Formula & Case & Theory & Remark & Result \\
\hline
gas-phase reaction ReCp(CO)2(N2) → ReCp(CO)(N2) + CO & - & ωB97M-V//PBE0-D3(BJ) & not checked against measurements; a ground state's spin is unsure & bond dissociation enthalpy at 298 K 271.7 kJ/mol; Gibbs energy of reaction at 298 K and 1 bar 223 kJ/mol; Gibbs energy of reaction at 500 K and 1 bar 189 kJ/mol; Gibbs energy of reaction at 700 K and 1 bar 156 kJ/mol \\
gas-phase reaction ZrF4(PMe3) → ZrF4 + PMe3 & - & ωB97M(2)//PBE0-D3(BJ) & not checked against measurements & bond dissociation enthalpy at 298 K 80.4 kJ/mol \\
gas-phase reaction BMe(NMe2)2 → BMe(NMe2) + NMe2 & - & ωB97M(2)//PBE0-D3(BJ) & not checked against measurements & bond dissociation enthalpy at 298 K 460.0 kJ/mol \\
gas-phase reaction TaCl2(NH2)3 → TaCl2(NH2)2 + NH2 & - & CCSD(T)//PBE0-D3(BJ) & not checked against measurements & bond dissociation enthalpy at 298 K 354.7 kJ/mol \\
the gas-phase reaction AsMe2(OiPr) → AsMe2 + OiPr & - & r2SCAN-D4//PBE0-D3(BJ) & not checked against measurements & bond dissociation enthalpy at 298 K 285.1 kJ/mol \\
the gas-phase reaction FeCpEt(CO)2 → FeEt(CO)2 + Cp & - & ωB97M(2)//PBE0-D3(BJ) & not checked against measurements; far from the other functionals & bond dissociation enthalpy at 298 K 424.0 kJ/mol \\
gas-phase reaction HfF4(OMe2) → HfF4 + Me2O & - & r2SCAN-D4//PBE0-D3(BJ) & not checked against measurements & bond dissociation enthalpy at 298 K 83.7 kJ/mol \\
gas-phase reaction NiMe2(tmeda) → NiMe(tmeda) + Me & tmeda: tetramethylethylenediamine & ωB97M-V//PBE0-D3(BJ) & unsure, as CCSD(T) disagrees & bond dissociation enthalpy at 298 K 193.6 kJ/mol; Gibbs energy of reaction at 298 K and 1 bar 135 kJ/mol; Gibbs energy of reaction at 500 K and 1 bar 96 kJ/mol; Gibbs energy of reaction at 700 K and 1 bar 58 kJ/mol \\
gas-phase reaction SiCl4(PH3) → SiCl4 + PH3 & - & CCSD(T)//PBE0-D3(BJ) & not checked against measurements; a ligand is only loosely held & bond dissociation enthalpy at 298 K 1.9 kJ/mol \\
gas-phase reaction SnHBr3 → SnHBr2 + Br & - & ωB97M-V//PBE0-D3(BJ) & - & bond dissociation enthalpy at 298 K 299.0 kJ/mol; Gibbs energy of reaction at 298 K and 1 bar 255 kJ/mol; Gibbs energy of reaction at 500 K and 1 bar 225 kJ/mol; Gibbs energy of reaction at 700 K and 1 bar 194 kJ/mol \\
gas-phase reaction ZrCl3(NHMe) → ZrCl3 + NHMe & - & PBE0-D3(BJ) & not checked against measurements & bond dissociation enthalpy at 298 K 383.1 kJ/mol; reaction entropy at 298 K and 1 bar 164 J/(mol K) \\
gas-phase reaction SiH(NMe2)3 → SiH(NMe2)2 + NMe2 & - & ωB97M-V//PBE0-D3(BJ) & not checked against measurements & bond dissociation enthalpy at 298 K 410.5 kJ/mol; Gibbs energy of reaction at 298 K and 1 bar 349 kJ/mol; Gibbs energy of reaction at 500 K and 1 bar 306 kJ/mol; Gibbs energy of reaction at 700 K and 1 bar 264 kJ/mol \\
gas-phase reaction GeMe2Cl2 → GeMeCl2 + Me & - & r2SCAN-D4//PBE0-D3(BJ) & - & bond dissociation enthalpy at 298 K 303.3 kJ/mol \\
gas-phase reaction AlEt3(py) → AlEt3 + pyridine & py: pyridine & CCSD(T)//PBE0-D3(BJ) & - & bond dissociation enthalpy at 298 K 115.8 kJ/mol \\
gas-phase reaction Pd(MeCp)2 → Pd(MeCp) + MeCp & - & CCSD(T)//PBE0-D3(BJ) & not checked against measurements; a ground state's spin is unsure & bond dissociation enthalpy at 298 K 260.6 kJ/mol \\
gas-phase reaction GaEt3(AsH3) → GaEt3 + AsH3 & - & ωB97M-V//PBE0-D3(BJ) & this method missed its lab check & bond dissociation enthalpy at 298 K 26.3 kJ/mol; Gibbs energy of reaction at 298 K and 1 bar -14 kJ/mol; Gibbs energy of reaction at 500 K and 1 bar -44 kJ/mol; Gibbs energy of reaction at 700 K and 1 bar -73 kJ/mol \\
the gas-phase reaction MoI4 → MoI3 + I & - & ωB97M(2)//PBE0-D3(BJ) & - & bond dissociation enthalpy at 298 K 232.5 kJ/mol \\
gas-phase reaction BiMe2(OMe) → BiMe2 + OMe & - & r2SCAN-D4//PBE0-D3(BJ) & not checked against measurements & bond dissociation enthalpy at 298 K 233.2 kJ/mol \\
the gas-phase reaction ZrCl4(py) → ZrCl4 + pyridine & py: pyridine & r2SCAN-D4//PBE0-D3(BJ) & not checked against measurements & bond dissociation enthalpy at 298 K 89.2 kJ/mol \\
gas-phase reaction InH2I → InH2 + I & - & PBE0-D3(BJ) & not checked against measurements & bond dissociation enthalpy at 298 K 296.4 kJ/mol; reaction entropy at 298 K and 1 bar 120 J/(mol K) \\
gas-phase reaction TeMe(SiMe3) → TeMe + SiMe3 & - & ωB97M-V//PBE0-D3(BJ) & spin-orbit coupling is treated only roughly & bond dissociation enthalpy at 298 K 276.4 kJ/mol; Gibbs energy of reaction at 298 K and 1 bar 229 kJ/mol; Gibbs energy of reaction at 500 K and 1 bar 196 kJ/mol; Gibbs energy of reaction at 700 K and 1 bar 163 kJ/mol \\
gas-phase reaction Ni(CO)3(SMe2) → Ni(CO)3 + Me2S & - & r2SCAN-D4//PBE0-D3(BJ) & this method missed its lab check & bond dissociation enthalpy at 298 K 99.4 kJ/mol \\
gas-phase reaction Zr(MeCp)Br3 → Zr(MeCp)Br2 + Br & - & r2SCAN-D4//PBE0-D3(BJ) & not checked against measurements & bond dissociation enthalpy at 298 K 394.8 kJ/mol \\
gas-phase reaction TaCl5(OH2) → TaCl5 + H2O & - & PBE0-D3(BJ) & not checked against measurements & bond dissociation enthalpy at 298 K 66.0 kJ/mol; reaction entropy at 298 K and 1 bar 129 J/(mol K) \\
gas-phase reaction POCl3 → POCl2 + Cl & - & PBE0-D3(BJ) & - & bond dissociation enthalpy at 298 K 354.2 kJ/mol; reaction entropy at 298 K and 1 bar 154 J/(mol K) \\
the gas-phase reaction AuMe3(PEt3) → AuMe3 + PEt3 & - & ωB97M(2)//PBE0-D3(BJ) & this method missed its lab check & bond dissociation enthalpy at 298 K 192.5 kJ/mol \\
the gas-phase reaction HfCl2(OiPr)2 → HfCl(OiPr)2 + Cl & - & ωB97M-V//PBE0-D3(BJ) & not checked against measurements & bond dissociation enthalpy at 298 K 520.8 kJ/mol; Gibbs energy of reaction at 298 K and 1 bar 480 kJ/mol; Gibbs energy of reaction at 500 K and 1 bar 451 kJ/mol; Gibbs energy of reaction at 700 K and 1 bar 423 kJ/mol \\
the gas-phase reaction HfCl4(AsH3) → HfCl4 + AsH3 & - & PBE0-D3(BJ) & not checked against measurements & bond dissociation enthalpy at 298 K 31.9 kJ/mol; reaction entropy at 298 K and 1 bar 133 J/(mol K) \\
gas-phase reaction ScCp2(NEtMe) → ScCp2 + NEtMe & - & CCSD(T)//PBE0-D3(BJ) & not checked against measurements & bond dissociation enthalpy at 298 K 334.4 kJ/mol \\
the gas-phase reaction BiMe2Ph → BiMe2 + Ph & - & PBE0-D3(BJ) & not checked against measurements & bond dissociation enthalpy at 298 K 248.9 kJ/mol; reaction entropy at 298 K and 1 bar 176 J/(mol K) \\
gas-phase reaction Ta(NEt)Cl3 → Ta(NEt)Cl2 + Cl & - & ωB97M-V//PBE0-D3(BJ) & - & bond dissociation enthalpy at 298 K 470.7 kJ/mol; Gibbs energy of reaction at 298 K and 1 bar 428 kJ/mol; Gibbs energy of reaction at 500 K and 1 bar 399 kJ/mol; Gibbs energy of reaction at 700 K and 1 bar 370 kJ/mol \\
gas-phase reaction LuH3 → LuH2 + H & - & CCSD(T)//PBE0-D3(BJ) & not checked against measurements & bond dissociation enthalpy at 298 K 304.4 kJ/mol \\